DFT results

At the transition-state theory on RPBE//r2SCAN+rVV10 level, the ligand transfer F* + BCl3 → Cl* + BFCl2, which hands Cl to a top Hf atom (originally bonded to 6 F; already with 2 Cl in place of as many F) on (100) HfF4 surface (in-plane supercell area: 1.52 nm2) (remark: r2SCAN+rVV10 missed its lab check on barriers; other bonds change too; this method's largest rise lies between other states) shows a log10 of the rate of crossing the barrier in s⁻¹ (from the gas at 1 Torr, per free site, 150 °C) of -16.0, a log10 of the rate of crossing the barrier in s⁻¹ (from the gas at 1 Torr, per free site, 250 °C) of -12.7 and a log10 of the rate of crossing the barrier in s⁻¹ (from the gas at 1 Torr, per free site, 350 °C) of -10.5.
According to LAK on r2SCAN geometries, an O atom (bonded to 3 Ga; 2.78 Å from the defect) at interstitial H (charge +1; as a hydroxyl; nearest metals Ga at 2.4 Å, Zn at 2.5 Å, Ga at 2.6 Å, Ga at 3.0 Å and Ga at 3.1 Å) in Ga-Zn-O in the amorphous phase (Ga:Zn at. ratio 2:1) (remark: such values missed their lab check; a learned potential made the glass) has a quadrupole coupling C_Q of ¹⁷O of 5.82 MHz.
At the DD-PBE0 on HSE06 geometries level, Cl on O's site next to a vacancy of O in monoclinic ZrO2 (P21/c) (charge +2, spin 1/2, on the O site with 3 Zr at a mean 2.09 Å and the O site with 3 Zr at a mean 2.09 Å, about C1 symmetry, nucleus: Cl with 4 Zr at 2.43 to 3.01 Å and 4 O at 2.70 to 2.77 Å, part of the defect, 3.88 Å from the atom with the most spin) (remark: the isotropic part lacks core polarization) shows an isotropic ³⁵Cl hyperfine coupling a of 36.6 MHz and an axial ³⁵Cl hyperfine coupling b (A∥ = a + 2b) of 3.70 MHz.
According to HSE, a Fe-for-Si substitution (FeSi) in hafnon (hafnium silicate) (remark: less sure for a partly filled d or f shell; the host's gap may be too narrow; this method missed its lab check) has a transition level above valence band (+1/0) of 1.15 eV, a transition level below conduction band (+1/0) of 6.09 eV, a transition level above valence band (0/-1) of 1.96 eV, a transition level below conduction band (0/-1) of 5.28 eV, a transition level above valence band (-1/-2) of 5.21 eV and a transition level below conduction band (-1/-2) of 2.04 eV.